r2SCAN+SOC predicts that Sr2Ga3 in Cmcm, #63 has an electronic density of states near the Fermi level (within about 0.4 eV) of 0.520 states/eV per atom. r2SCAN+D3(BJ) predicts that Hg2SO4 in P2/c has an avg. distance from S to its 4 NNs of 1.483 angstrom. PET-OMAD-S (machine-learned potential) gives Ba2SH2 in P-3m1, #164 (remark: without LO-TO splitting) a highest Γ-point phonon frequency of 721 1/cm. HSE06 gives a neutral indium antisite on the arsenic site (site 3 of 5) in In4GaAs5 in Cm, #8 (cell size N_atoms = 30) a computed gap between the highest occupied and lowest unoccupied levels of 0.000 eV. HSE06 predicts that the (010) surface of CuInSTe in Cc (8.2 Å film) has a mean nearest-neighbour distance of 2.408 angstrom, a vertical distance between the film's topmost and bottommost nuclei of 6.701 angstrom and a shortest nearest-neighbor distance of 2.240 angstrom. MACE-MPA-0 (machine-learned potential) gives Mn5FePt2Ni8 in P-1 a vt (polycrystal) of 2.769 km/s and a ΘD (elastic) of 397.3 K. SCAN+rVV10 predicts that a neutral aluminum antisite on the indium site in CuInAl4O8 in F-43m, #216 (cell size N_atoms = 56) has a computed max. energy gap near EF of 1.096 eV and a computed gap between the highest occupied and lowest unoccupied levels of 0.236 eV. r2SCAN predicts that the (001) surface of YbFe4Ge2 in P4_2/mnm, #136 (film thickness 9.4 Å) (remark: 4f levels left out) has a computed bandgap energy of 0.00 eV.